Calculated properties

According to optB88-vdW, orthorhombic V2Ag [Fmmm] has a DOS within ~0.2 eV of E_F of 0.974 states/eV per atom, a mean Fermi velocity ⟨v_F⟩ of 2.679 10⁵ m/s, a direction-averaged Drude plasma frequency of 4.248 eV and a direction-averaged ρλ of 10.98 10⁻¹⁶ Ω m².